Simulation summary

| Crystal | Space group | Case | Method | Remark | ΔE_sub [eV] |
|---|---|---|---|---|---|
| Ir-Au-Zn compound Ir₂AuZn₃ | P4/mmm, No. 123 | aluminum replacing zinc (next to 4 Au, 4 Ir and 6 Zn), 1 in every 12 substituted | optB88-vdW | doubtful: it includes the strain energy of another functional's geometry | -1.25 |